Calculated properties

Within DFT-r2SCAN, a C dangling bond (backed by three C, a C on a Si site of the top layer) with Sb in place of the C near the interface of SiO2 on the polar faces of 4H-SiC (model 4) (in the 4H-SiC, 1.1 Å away from interface 1 with SiO2, Si face (0001)) (remark: one site in one model; not checked against measurements) is found to have a passivation reaction energy (negative if exothermic) exchanging atoms with rhombohedral Sb and graphite (Fermi level at mid-gap of 4H-SiC) of -2.03 eV.